Calculated properties

Calculations on Sn3(BO3)F3 in R3 with r2SCAN+rVV10 yield a computed band gap E_g of 2.71 eV. With HSE06 hybrid DFT, we obtain for Ba2B3S6Cl in P-6, no. 174 a cell volume per atom of 28.8 Å^3/atom.